DFT results

[PBEsol on r²SCAN geometries] HfC (Fm-3m), dissolved Au, rich limits set by the pure elements or spontaneous vacancies, ignoring other compounds (remark: the same calculation in r2SCAN missed its lab check; this route is in doubt): activation energy for Hf-vacancy-mediated diffusion at equilibrium under Hf-rich conditions, referenced to the most stable site = 12.92 eV, activation energy for Hf-vacancy-mediated diffusion at equilibrium under C-rich conditions, referenced to the most stable site = 9.27 eV